Computed values

With GAM, we obtain for Mg₃O₈V₂ (Cmce) a V/N of 11.5 Å^3/atom.
With r²SCAN+D3(BJ)-ATM, we obtain for 2H-YCuO2 (P63/mmc) (-1.6% uniaxial strain along [0001]) a V/N of 15.1 Å^3/atom.
With PBEsol, we obtain for NaAgIn2Se3Te (P1) a V/N of 29.9 Å^3/atom.
Calculations on LuScSe₂ (P4/mmm) with LDA yield a V/N of 20.0 Å^3/atom.